Simulation summary

With r2SCAN, we obtain for Ge1 Ni2 Sb1 Ti2 (space group I-42d, No. 122) a Sb-site Vzz of 2.14 ×10²¹ V/m², an antimony electric field gradient (EFG) asymmetry parameter of 0.00, a Sb quadrupolar coupling magnitude of 28.1 MHz and a max. NQR freq. (Sb) of 8.44 MHz.
Calculations on Br1 Ge1 Te1 (space group C2/m, No. 12) with r2SCAN+rVV10 yield a Ge-site Vzz of -5.57 ×10²¹ V/m², a germanium electric field gradient (EFG) asymmetry parameter of 0.47, a Ge quadrupolar coupling magnitude of 26.4 MHz, a max. NQR freq. (Ge) of 4.32 MHz, a Te-site Vzz of 51.9 ×10²¹ V/m² and a tellurium electric field gradient (EFG) asymmetry parameter of 0.18.
Calculations on Ga2 Mg3 Sr1 (space group C2/m, No. 12) with r2SCAN yield a Sr-site Vzz of 1.37 ×10²¹ V/m², a strontium electric field gradient (EFG) asymmetry parameter of 0.74, a Sr quadrupolar coupling magnitude of 10.1 MHz and a max. NQR freq. (Sr) of 1.61 MHz.
With r2SCAN, we obtain for Y3NbFe8 (space group R3m) a Nb-site Vzz of -1.20 ×10²¹ V/m², a niobium electric field gradient (EFG) asymmetry parameter of 0.00, a Nb quadrupolar coupling magnitude of 9.26 MHz and a max. NQR freq. (Nb) of 1.54 MHz.
Calculations on Ga2Si2O7 (space group C2/m) with r2SCAN yield a Ga-site Vzz of 8.56 ×10²¹ V/m², a gallium electric field gradient (EFG) asymmetry parameter of 0.13, a Ga quadrupolar coupling magnitude of 35.4 MHz, a max. NQR freq. (Ga) of 17.8 MHz, a Si-site Vzz of 2.07 ×10²¹ V/m² and a silicon electric field gradient (EFG) asymmetry parameter of 0.19.
With r2SCAN, we obtain for Al1 In1 Si2 Sr3 (space group Imm2, No. 44) an In-site Vzz of -6.14 ×10²¹ V/m², an indium electric field gradient (EFG) asymmetry parameter of 0.76, an In quadrupolar coupling magnitude of 115 MHz, a max. NQR freq. (In) of 18.2 MHz, an Al-site Vzz of 0.76 ×10²¹ V/m² and an aluminum electric field gradient (EFG) asymmetry parameter of 0.03.
With r2SCAN, we obtain for B6 Ni12 Y1 (space group R-3m, No. 166) an Y-site Vzz of -3.43 ×10²¹ V/m², an yttrium electric field gradient (EFG) asymmetry parameter of 0.00, a B-site Vzz of 0.60 ×10²¹ V/m², a boron electric field gradient (EFG) asymmetry parameter of 0.46, a B quadrupolar coupling magnitude of 0.589 MHz and a max. NQR freq. (B) of 0.305 MHz.
Calculations on CH4N8O4 (space group Pc, No. 7) with r2SCAN+rVV10 yield a C-site Vzz of 1.32 ×10²¹ V/m² and a carbon electric field gradient (EFG) asymmetry parameter of 0.91.
With r2SCAN, we obtain for Ge4 Mn1 Ni1 Y2 (space group Amm2, No. 38) a Mn-site Vzz of -3.07 ×10²¹ V/m², a manganese electric field gradient (EFG) asymmetry parameter of 0.76, a Mn quadrupolar coupling magnitude of 24.5 MHz, a max. NQR freq. (Mn) of 6.74 MHz, a Ni-site Vzz of 1.12 ×10²¹ V/m² and a nickel electric field gradient (EFG) asymmetry parameter of 0.34.
Calculations on La2CoNi3Si4 (space group P-4m2) with r2SCAN yield a La-site Vzz of -2.22 ×10²¹ V/m², a lanthanum electric field gradient (EFG) asymmetry parameter of 0.43, a La quadrupolar coupling magnitude of 11.1 MHz, a max. NQR freq. (La) of 2.33 MHz, a Co-site Vzz of -3.71 ×10²¹ V/m² and a cobalt electric field gradient (EFG) asymmetry parameter of 0.00.
Calculations on In1 Ni2 S2 Se1 (space group Cc, No. 9) with r2SCAN yield an In-site Vzz of 4.35 ×10²¹ V/m², an indium electric field gradient (EFG) asymmetry parameter of 0.98, an In quadrupolar coupling magnitude of 81.2 MHz, a max. NQR freq. (In) of 12.4 MHz, a Se-site Vzz of 13.4 ×10²¹ V/m² and a selenium electric field gradient (EFG) asymmetry parameter of 0.37.
Calculations on N1 O1 Zr4 (space group C2/c, No. 15) with r2SCAN yield an O-site Vzz of 0.84 ×10²¹ V/m², an oxygen electric field gradient (EFG) asymmetry parameter of 0.57, an O quadrupolar coupling magnitude of 0.519 MHz, a max. NQR freq. (O) of 0.148 MHz, a N-site Vzz of -0.91 ×10²¹ V/m² and a nitrogen electric field gradient (EFG) asymmetry parameter of 0.40.